Simulation summary

crystal  space group  functional  remark  magnetic moment per atom [μB per atom]
tetragonal Li5Sb4  I4/mmm  r²SCAN+rVV10  -  0.0
LiZnGe  P-6m2  r2SCAN meta-GGA  -  0.0
BaTc2As2  I4/mmm  r2SCAN meta-GGA  the magnetic order is undecided  0.3
ScNi2B2C  I4/mmm  r2SCAN meta-GGA  -  0.0
hexagonal Tc2CH  P6_3/mmc  r2SCAN meta-GGA  -  0.0
CaSeO2  P1  optB86b-vdW  -  0.0
La3GaN  Pm-3m  r²SCAN+rVV10  -  0.0
tetragonal AlMo2Si2  I4/mmm  r2SCAN meta-GGA  -  0.3
orthorhombic ClISn  Imma  r²SCAN+rVV10  -  0.0
ThPdPb  P-62m  r²SCAN+rVV10  -  0.0
tetragonal BiCaI  P4/nmm  r²SCAN+rVV10  -  0.0
rhombohedral Ra3Sn2Te2  R-3m  vdW-DF3-opt2  -  0.0
orthorhombic F2NaO2Ta  Pnc2  r2SCAN meta-GGA  -  0.0
orthorhombic CsF3  Cmcm  r2SCAN meta-GGA  -  0.0
cubic GeLiNiRh  F-43m  r2SCAN meta-GGA  -  0.0
rhombohedral Cu4PoRbS2  R-3m  r2SCAN meta-GGA  -  0.0